Calculations on Pt12In3Ga in P4/mmm with DFT (r2SCAN) yield a 5d orbital population per Pt atom (occupied states) of 9.0, a platinum 5d band centre (filled states only, Fermi level at zero) of -3.19 eV, a 5s orbital population per In atom (occupied states) of 1.1, an indium 5s band centre (filled states only, Fermi level at zero) of -6.38 eV, a 5p orbital population per In atom (occupied states) of 2.0 and an indium 5p band centre (filled states only, Fermi level at zero) of -4.73 eV.
With DFT (r2SCAN), we obtain for GaPd9Zr2 in P4/mmm, No. 123 a 4p orbital population per Ga atom (occupied states) of 1.9 and a gallium 4p band centre (filled states only, Fermi level at zero) of -3.92 eV.
Calculations on Pd2CuAg in P4/mmm with DFT (r2SCAN) yield a 4d orbital population per Pd atom (occupied states) of 9.5, a palladium 4d band centre (filled states only, Fermi level at zero) of -2.25 eV, a 3d orbital population per Cu atom (occupied states) of 9.8, a copper 3d band centre (filled states only, Fermi level at zero) of -2.11 eV, a 4d orbital population per Ag atom (occupied states) of 9.8 and a silver 4d band centre (filled states only, Fermi level at zero) of -4.31 eV.
With DFT (r2SCAN), we obtain for Cu3BaF9 in Amm2, No. 38 a 5p orbital population per Ba atom (occupied states) of 6.0, a barium 5p band centre (filled states only, valence band top at zero) of -12.23 eV, a 3d orbital population per Cu atom (occupied states) of 8.9, a copper 3d band centre (filled states only, valence band top at zero) of -3.01 eV, a 2p orbital population per F atom (occupied states) of 5.7 and a fluorine 2p band centre (filled states only, valence band top at zero) of -4.18 eV.
Calculations on PtY4Se3 in I4/mmm, No. 139 with DFT (r2SCAN) yield a 4d orbital population per Y atom (occupied states) of 2.1, an yttrium 4d band centre (filled states only, Fermi level at zero) of -3.12 eV, a 5d orbital population per Pt atom (occupied states) of 9.0, a platinum 5d band centre (filled states only, Fermi level at zero) of -3.40 eV, a 4p orbital population per Se atom (occupied states) of 4.6 and a selenium 4p band centre (filled states only, Fermi level at zero) of -4.71 eV.
Calculations on ZrAuKTe2Se in P21/m, No. 11 with r2SCAN+rVV10 yield a 3p orbital population per K atom (occupied states) of 6.0, a potassium 3p band centre (filled states only, valence band top at zero) of -14.77 eV, a 5d orbital population per Au atom (occupied states) of 9.7, a gold 5d band centre (filled states only, valence band top at zero) of -4.91 eV, a 4d orbital population per Zr atom (occupied states) of 2.8 and a zirconium 4d band centre (filled states only, valence band top at zero) of -3.42 eV.
With DFT (r2SCAN), we obtain for Tl2SrSe2O8 in R-3m, No. 166 a 2p orbital population per O atom (occupied states) of 4.9 and an oxygen 2p band centre (filled states only, valence band top at zero) of -2.08 eV.
Calculations on Sn2Rh2La in P4/nmm, No. 129 with DFT (r2SCAN) yield a 5d orbital population per La atom (occupied states) of 2.0, a lanthanum 5d band centre (filled states only, Fermi level at zero) of -2.34 eV, a 4f orbital population per La atom (occupied states) of 0.2, a lanthanum 4f band centre (filled states only, Fermi level at zero) of -1.64 eV, a 4d orbital population per Rh atom (occupied states) of 8.5 and a rhodium 4d band centre (filled states only, Fermi level at zero) of -2.43 eV.
Calculations on RhLa7Cl12 in R-3, No. 148 with r2SCAN+rVV10 yield a 5d orbital population per La atom (occupied states) of 1.7, a lanthanum 5d band centre (filled states only, valence band top at zero) of -3.33 eV, a 4f orbital population per La atom (occupied states) of 0.2, a lanthanum 4f band centre (filled states only, valence band top at zero) of -3.34 eV, a 4d orbital population per Rh atom (occupied states) of 8.0 and a rhodium 4d band centre (filled states only, valence band top at zero) of -3.09 eV.
Calculations on ZnAg2La3 in P4/mmm, No. 123 with DFT (r2SCAN) yield a 3d orbital population per Zn atom (occupied states) of 9.9 and a zinc 3d band centre (filled states only, Fermi level at zero) of -7.14 eV.
With r2SCAN+rVV10, we obtain for CdCe2Rb2Se6 in C2/m, No. 12 a 4p orbital population per Rb atom (occupied states) of 6.0, a rubidium 4p band centre (filled states only, valence band top at zero) of -10.23 eV, a 5d orbital population per Ce atom (occupied states) of 2.1, a 4f orbital population per Ce atom (occupied states) of 1.0, a cerium 4f band centre (filled states only, valence band top at zero) of -0.52 eV and a 4d orbital population per Cd atom (occupied states) of 10.
Calculations on C12H13Cl3N4O in P-1, No. 2 with r2SCAN+rVV10 yield a 2p orbital population per N atom (occupied states) of 2.9, a nitrogen 2p band centre (filled states only, valence band top at zero) of -5.32 eV, a 3p orbital population per Cl atom (occupied states) of 4.9 and a chlorine 3p band centre (filled states only, valence band top at zero) of -4.27 eV.
With r2SCAN+rVV10, we obtain for (H3O)4(SO4)2·9H2O in Cm a 1s orbital population per H atom (occupied states) of 0.4, a hydrogen 1s band centre (filled states only, valence band top at zero) of -7.06 eV, a 3p orbital population per S atom (occupied states) of 1.2, a sulfur 3p band centre (filled states only, valence band top at zero) of -5.60 eV, a 2p orbital population per O atom (occupied states) of 5.0 and an oxygen 2p band centre (filled states only, valence band top at zero) of -3.38 eV.
With r2SCAN+rVV10, we obtain for C15H18Cl2O in C2, No. 5 a 2p orbital population per C atom (occupied states) of 2.9, a carbon 2p band centre (filled states only, valence band top at zero) of -4.57 eV, a 1s orbital population per H atom (occupied states) of 0.7, a hydrogen 1s band centre (filled states only, valence band top at zero) of -4.98 eV, a 2p orbital population per O atom (occupied states) of 4.2 and an oxygen 2p band centre (filled states only, valence band top at zero) of -4.74 eV.
Calculations on Li2La3CmSb2O12 in P1, No. 1 with DFT (r2SCAN) yield a 5d orbital population per La atom (occupied states) of 1.1, a lanthanum 5d band centre (filled states only, valence band top at zero) of -2.61 eV, a 4f orbital population per La atom (occupied states) of 0.2, a lanthanum 4f band centre (filled states only, valence band top at zero) of -1.76 eV, an occupation number n_6d per Cm atom of 1.1 and an occupied Cm 6d band center relative to the VBM of -2.65 eV.
With DFT (r2SCAN), we obtain for KSbF6 in P42/mcm a 2p orbital population per F atom (occupied states) of 5.6 and a fluorine 2p band centre (filled states only, valence band top at zero) of -1.23 eV.
Calculations on Ag2MnSnCl6 in R-3 with r2SCAN+U+rVV10 yield a 5p orbital population per Sn atom (occupied states) of 1.3, a 3p orbital population per Cl atom (occupied states) of 5.6 and a chlorine 3p band centre (filled states only, valence band top at zero) of -3.00 eV.
Calculations on In2CuAgSe4 in I-4, No. 82 with r2SCAN+rVV10 yield a 5p orbital population per In atom (occupied states) of 1.6, a 4p orbital population per Se atom (occupied states) of 4.7 and a selenium 4p band centre (filled states only, valence band top at zero) of -3.35 eV.
With DFT (r2SCAN), we obtain for ScMgPt4Ga2 in P4/mmm a 3d orbital population per Sc atom (occupied states) of 1.9, a scandium 3d band centre (filled states only, Fermi level at zero) of -3.32 eV, a 5d orbital population per Pt atom (occupied states) of 9.1, a platinum 5d band centre (filled states only, Fermi level at zero) of -3.75 eV, a 4s orbital population per Ga atom (occupied states) of 1.3 and a gallium 4s band centre (filled states only, Fermi level at zero) of -7.46 eV.
With DFT (r2SCAN), we obtain for Mo7Ti in P4/mmm, No. 123 a 3d orbital population per Ti atom (occupied states) of 2.8, a titanium 3d band centre (filled states only, Fermi level at zero) of -1.78 eV, a 4d orbital population per Mo atom (occupied states) of 5.2 and a molybdenum 4d band centre (filled states only, Fermi level at zero) of -2.61 eV.
With DFT (r2SCAN), we obtain for Ca2Na3SbO6 in Fddd, No. 70 a 5s orbital population per Sb atom (occupied states) of 0.7, an antimony 5s band centre (filled states only, valence band top at zero) of -6.83 eV, a 5p orbital population per Sb atom (occupied states) of 1.1, an antimony 5p band centre (filled states only, valence band top at zero) of -3.53 eV, a 2p orbital population per O atom (occupied states) of 5.3 and an oxygen 2p band centre (filled states only, valence band top at zero) of -1.30 eV.
Calculations on TaNaRbBr6 in P-31c, No. 163 with r2SCAN+rVV10 yield a 4p orbital population per Rb atom (occupied states) of 6.0, a rubidium 4p band centre (filled states only, valence band top at zero) of -11.42 eV, a 5d orbital population per Ta atom (occupied states) of 3.4, a 4p orbital population per Br atom (occupied states) of 5.5 and a bromine 4p band centre (filled states only, valence band top at zero) of -3.69 eV.
Calculations on Ta2Nb3Mo2 in R-3m with DFT (r2SCAN) yield a 5d orbital population per Ta atom (occupied states) of 3.9, a tantalum 5d band centre (filled states only, Fermi level at zero) of -1.89 eV, a 4d orbital population per Nb atom (occupied states) of 4.2, a niobium 4d band centre (filled states only, Fermi level at zero) of -1.85 eV, a 4d orbital population per Mo atom (occupied states) of 5.3 and a molybdenum 4d band centre (filled states only, Fermi level at zero) of -1.92 eV.
Calculations on LaNi2Ir in R-3m with DFT (r2SCAN) yield a 5d orbital population per La atom (occupied states) of 2.1, a lanthanum 5d band centre (filled states only, Fermi level at zero) of -2.87 eV, a 4f orbital population per La atom (occupied states) of 0.2, a lanthanum 4f band centre (filled states only, Fermi level at zero) of -2.03 eV, a 3d orbital population per Ni atom (occupied states) of 8.8 and a nickel 3d band centre (filled states only, Fermi level at zero) of -2.10 eV.
Calculations on PuPtCdO6 in P-31c, No. 163 with DFT (r2SCAN) yield a 4d orbital population per Cd atom (occupied states) of 9.9, a cadmium 4d band centre (filled states only, valence band top at zero) of -6.97 eV, a 5d orbital population per Pt atom (occupied states) of 7.5, a platinum 5d band centre (filled states only, valence band top at zero) of -4.28 eV, a 6d orbital population per Pu atom (occupied states) of 1.5 and a plutonium 6d band centre (filled states only, valence band top at zero) of -4.54 eV.
Calculations on Fe3Pd4Cu in I4/mmm with DFT (r2SCAN) yield a 3d orbital population per Fe atom (occupied states) of 6.5, an iron 3d band centre (filled states only, Fermi level at zero) of -3.51 eV, a 4d orbital population per Pd atom (occupied states) of 9.3, a palladium 4d band centre (filled states only, Fermi level at zero) of -3.48 eV, a 3d orbital population per Cu atom (occupied states) of 9.8 and a copper 3d band centre (filled states only, Fermi level at zero) of -2.61 eV.
Calculations on LiRbSO4 in P21/c, No. 14 with DFT (r2SCAN) yield a 4p orbital population per Rb atom (occupied states) of 6.0, a rubidium 4p band centre (filled states only, valence band top at zero) of -8.34 eV, a 3p orbital population per S atom (occupied states) of 1.2, a sulfur 3p band centre (filled states only, valence band top at zero) of -5.79 eV, a 2p orbital population per O atom (occupied states) of 5.0 and an oxygen 2p band centre (filled states only, valence band top at zero) of -2.46 eV.
Calculations on Pd2Ge in I4/mmm with DFT (r2SCAN) yield a 4d orbital population per Pd atom (occupied states) of 9.3, a palladium 4d band centre (filled states only, Fermi level at zero) of -3.67 eV, a 4s orbital population per Ge atom (occupied states) of 1.4, a germanium 4s band centre (filled states only, Fermi level at zero) of -9.56 eV, a 4p orbital population per Ge atom (occupied states) of 2.7 and a germanium 4p band centre (filled states only, Fermi level at zero) of -4.36 eV.
With DFT (r2SCAN), we obtain for Fe3TaHf2 in P4/mmm, No. 123 a 5d orbital population per Hf atom (occupied states) of 3.2, a hafnium 5d band centre (filled states only, Fermi level at zero) of -2.48 eV, a 5d orbital population per Ta atom (occupied states) of 4.0, a tantalum 5d band centre (filled states only, Fermi level at zero) of -2.82 eV, a 3d orbital population per Fe atom (occupied states) of 6.9 and an iron 3d band centre (filled states only, Fermi level at zero) of -1.88 eV.
Calculations on Cu2Pd5La4 in P2/m, No. 10 with DFT (r2SCAN) yield a 5d orbital population per La atom (occupied states) of 2.1, a lanthanum 5d band centre (filled states only, Fermi level at zero) of -2.42 eV, a 4f orbital population per La atom (occupied states) of 0.2, a lanthanum 4f band centre (filled states only, Fermi level at zero) of -2.36 eV, a 4d orbital population per Pd atom (occupied states) of 9.3 and a palladium 4d band centre (filled states only, Fermi level at zero) of -3.13 eV.
With DFT (r2SCAN), we obtain for Au3Zr2Mg in P4/mmm, No. 123 a 4d orbital population per Zr atom (occupied states) of 3.1, a zirconium 4d band centre (filled states only, Fermi level at zero) of -2.24 eV, a 5d orbital population per Au atom (occupied states) of 9.6 and a gold 5d band centre (filled states only, Fermi level at zero) of -5.13 eV.
Calculations on TiTl2Br6 in P21/c, No. 14 with r2SCAN+rVV10 yield a 6s orbital population per Tl atom (occupied states) of 2.0, a thallium 6s band centre (filled states only, valence band top at zero) of -3.42 eV, a 6p orbital population per Tl atom (occupied states) of 0.8, a 3d orbital population per Ti atom (occupied states) of 2.5, a 4p orbital population per Br atom (occupied states) of 5.3 and a bromine 4p band centre (filled states only, valence band top at zero) of -1.79 eV.